DFT-HSE06 predicts that AlGa4N3As2 (P1) has a mean distance from Ga to its 2 nearest neighbours of 2.006 Å.
DFT-r2SCAN predicts that the point defect Cu_Mn in θ-manganese mononitride (I4/mmm) (1-in-16 replacement) has a density of states within about 0.4 eV of the Fermi level of 0.288 states/eV per atom, a spin polarisation near the Fermi level of -1.52 %, a net spin moment of the cell of 4.547 μB and a largest spin moment on one atom of 3.459 μB.
DFT-r2SCAN gives a (001)-oriented SrMg4Ag2 surface (P4_2/mnm) (6.8 Å slab) (remark: doubtful) a density of states within about 0.2 eV of the Fermi level of 0.480 states/eV per atom.
MACE-MPA-0 (machine-learned potential) predicts that the neutral point defect v_In (next to 2 As, 1 P and 1 Sb) in In5P3AsSb (Cm) (30-atom cell, chemical potentials of the pure elements) has a formation energy of 1.89 eV.
r²SCAN+SOC predicts that a neutral Cu-on-Ta antisite in TaCu4Zn5 (P4/mmm) (40-atom cell) has a density of states within about 0.4 eV of the Fermi level of 0.294 states/eV per atom.
DFT-PBEsol predicts that a (100)-oriented ScHfTaO6 surface (P4_2nm) (7.2 Å slab) has a surface energy of 1.26 J/m².
DFT-PBEsol predicts that a (100)-oriented NpFe2Si2 surface (I4/mmm) (7.8 Å slab) (remark: doubtful) has a work function of 4.29 eV.
DFT-HSE06 gives a (11-20)-oriented Rh3NiGa2 surface (P-3m1) (6.3 Å slab) a work function of 4.69 eV.
MS0 gives the point defect Sn_Pb in PbS (lead sulfide) (P6_3/mmc) (1-in-18 replacement) (remark: doubtful: it includes the strain energy of another functional's geometry) a substitution energy of 0.40 eV.
DFT-PBEsol predicts that a thin (101)-oriented layer of Sc5Cu4Al (around 13 Å thick, {510} surface in the parent cubic setting, substitutional Pd on the outermost Cu sites) has a density of states within about 0.2 eV of the Fermi level of 0.832 states/eV per atom, a spin polarisation near the Fermi level of 2.86 % and a largest spin moment on one atom of 0.143 μB.
rev-vdW-DF2 predicts that a (001)-oriented FeAs4 surface (C2/m) (13.9 Å slab) has a work function of 4.95 eV.
DFT-PBEsol predicts that a (100)-oriented CaZn3Al surface (I4mm) (10.4 Å slab) has a density of states within about 0.2 eV of the Fermi level of 0.508 states/eV per atom.
DFT-PBEsol gives a (100)-oriented Y3Co surface (Pnma) (6.9 Å slab) a computed band gap of 0.00 eV. Experiment gives bulk Y3Co (Pnma) a band gap of 0 eV (a metal, no gap).
r²SCAN+D3(BJ) gives Sr substituting for Na in NaMgLaWO6 (C2/m) (1 in 4) a substitution energy of -1.34 eV.
optPBE-vdW gives the neutral point defect v_Br in NbOBrI2 (C2) (supercell size: 30 atoms) (remark: doubtful: differences from other cells or methods may come from unequal k-meshes, smearings or other settings) a largest spin moment on one atom of 0.317 μB.
DFT-HSE06 predicts that Co substituting for Ni in LaNi2Ga (R-3m) (1 in 16) has a substitution energy of 1.10 eV.
HSE12s+SOC gives a (010)-oriented GaAl2P2Sb surface (Cm) (8.0 Å slab) an ionization energy of 5.79 eV.
HISS gives a (0001)-oriented RuRh3 surface (P6_3/mmc) (4.3 Å slab) (remark: doubtful: it includes the strain energy of another functional's geometry) a surface energy of 2.28 J/m².
DFT-r2SCAN predicts that the point defect Hg_Al in Cu2Sb-type manganese aluminum germanide (P4/nmm) (1-in-8 replacement) has a lattice constant a of 3.883 Å, a lattice constant c of 6.027 Å, a mean distance from the doped site to its 9 nearest neighbours of 2.769 Å and a change in volume per atom of 2.102 %.
DFT-PBEsol predicts that the neutral point defect v_Ge (site 2 of 3) in Y2CuNi3Ge4 (P-4m2) (supercell size: 30 atoms) has a density of states within about 0.4 eV of the Fermi level of 0.520 states/eV per atom.
DFT-HSE06 predicts that a (11-20)-oriented CdZn4S2Te3 surface (R3m) (6.2 Å slab) has an ionization energy of 6.03 eV.
DFT-HSE06 predicts that a (110)-oriented PdCuAl2 surface (Fm-3m) (8.5 Å slab) (remark: doubtful: it includes the strain energy of another functional's geometry) has a surface energy of 1.23 J/m².
DFT-r2SCAN gives the point defect As_P in BaPd2PSb (Fmmm) (1-in-6 replacement) a density of states within about 0.4 eV of the Fermi level of 0.397 states/eV per atom.
r²SCAN+rVV10 gives TiVNi2Si2Ge2 (Fmmm) (remark: doubtful: it includes the strain energy of another functional's geometry) a formation energy of -0.28 eV per atom.